First-principles data

tetragonal MgAlSi in P4/nmm
functional: WC
bulk modulus: 65 GPa

beta-lead fluoride
functional: SCAN
remark: doubtful
hole mass (harmonic mean over directions): 4.445 m_e

elpasolite cesium sodium lanthanum chloride
functional: optB88-vdW
theoretical band gap: 5.12 eV

monoclinic GeWSe4 in P2/m
functional: rev-vdW-DF2
formation energy: -0.24 eV/atom

3R-molybdenum diselenide, -3% (0001) biaxial strain
functional: PBE+D3(BJ)
lowest optical phonon at the zone centre (negative if imaginary): 170.3 cm⁻¹

ordered Hf0.5Zr0.5Se2, atomically thin sheet, in-plane strain: +2%, biaxial
functional: GGA-PBE
ionization potential: 5.66 eV

half-Heusler MgCuSb in F-43m
functional: GGA-PBEsol
density of states within about 0.2 eV of the Fermi level: 0.144 states/eV per atom

cubic LaPbAlNbO6 in F-43m, at p = 5 GPa
functional: r²SCAN
volume: 11.8 Å³/atom

monoclinic ordered TiSi0.75Ge0.25 in P2/m, +0.5% (001) biaxial strain
functional: GGA-PBE
longest distance from Ge to its first shell of neighbours: 3.039 Å
strain normal to the (001) plane: -0.468 %

rhombohedral MgHgZn3S5 in R3m
functional: PBE+D3
remark: doubtful: the cell isn't fully relaxed
electron effective mass: 0.15 m_e

orthorhombic AuGa3 in Amm2, (001)-plane biaxial strain: +4.5%, cell clamped out of plane
functional: GGA-PBEsol
mean distance to the nearest neighbour: 2.727 Å
shortest distance from Ga to its first shell of neighbours: 2.710 Å
longest distance from Ga to its first shell of neighbours: 3.286 Å

trigonal Sc2InN3 in P-3m1, +1% (10-10) biaxial strain
functional: GGA-PBEsol
volume: 11.8 Å³/atom